crystal	space group	system	theory	calculated E<sub>g</sub> [eV]
NiAg6	R-3m	on the lattice of PdAg6	vdW-DF-C09	0.00